Calculated properties

According to LAK on r2SCAN geometries, an O atom (neighbours Zn at 1.90 Å (which has 4 O), Zn at 1.95 Å (4 O), Zn at 1.97 Å (4 O), Zn at 2.10 Å (4 O); 3.32 Å from the defect) at an O vacancy with one H 2.2 Å away (charge 0; as H on metal; the missing O was bonded to 4 Zn; the metals nearest to the vacant site are Zn at 1.5 Å, Zn at 2.3 Å, Zn at 2.9 Å, Zn at 3.1 Å and Zn at 3.2 Å) in In-Ga-Zn oxide (amorphous, 1:1:4 metal atomic ratio) (remark: not checked against measurements; a learned potential made the glass; it may ionize in a larger cell; this form is never the stable one in HSE06) has an isotropic ¹⁷O hyperfine coupling of -45.8 MHz, a principal ¹⁷O hyperfine value (smallest in size) of -39.4 MHz, a principal ¹⁷O hyperfine value (middle in size) of -39.5 MHz and a principal ¹⁷O hyperfine value (largest in size) of -58.3 MHz.
According to LAK on r2SCAN geometries, an O atom (neighbours Ga at 1.94 Å (which has 5 O), Zn at 2.14 Å (5 O), In at 2.17 Å (5 O), In at 2.49 Å (3 O); 3.24 Å from the defect) at an O vacancy with one H 2.7 Å away (charge 0; as H on metal; the missing O was bonded to 1 In, 1 Ga and 1 Zn; the metals nearest to the vacant site are In at 2.0 Å, Zn at 2.1 Å, Zn at 2.3 Å, Zn at 3.1 Å and In at 3.2 Å) in InGaZnO4 with an amorphous structure (remark: not checked against measurements; a learned potential made the glass; the structure isn't a minimum in HSE06; it may ionize in a larger cell; this form is never the stable one in HSE06) has an isotropic ¹⁷O hyperfine coupling of -41.5 MHz, a principal ¹⁷O hyperfine value (smallest in size) of -34.9 MHz, a principal ¹⁷O hyperfine value (middle in size) of -35.2 MHz and a principal ¹⁷O hyperfine value (largest in size) of -54.3 MHz.